PBE+D3(BJ) run on cubic lanthanum aluminate, -0.5% (001) biaxial strain finished: CBM effective mass = 0.55 m0
DFT-PBEsol run on SnGeN2 (Ima2), -0.75% biaxial strain in the (001) plane finished: CBM effective mass = 0.26 m0
DFT-PBEsol run on PbTiCl3I3, 2D sheet, in-plane strain: +1.6%, biaxial finished: average nearest-neighbor distance = 2.578 angstrom, vertical height h between the lowest and highest atoms = 2.978 angstrom, minimum first-shell coordination distance d_min of Cl = 2.265 angstrom, first-shell Cl bond distance (max.) = 2.265 angstrom
DFT-PBEsol run on tetragonal aluminum antimonate (AlSbO4) (P-42_1m) finished: cell volume per atom = 10.4 Å3/atom
optB88-vdW run on trigonal PtZnGa2 (P-3m1) finished: computed band gap E_g = 0.00 eV
HSE06@PBE run on lead(II) oxide (PbO), 2D sheet, uniaxial strain of +3% in the sheet plane, transverse to the shortest primitive vector finished: computed min. direct gap = 3.562 eV
LAK run on TaCrC2 (R-3m) (remark: doubtful: it includes the strain energy of another functional's geometry) finished: enthalpy of formation = -0.16 eV per atom
HSE06@PBE run on trigonal AgSbSeTe (P3m1), -1% (0001) biaxial strain (remark: doubtful) finished: computed min. direct gap = 0.795 eV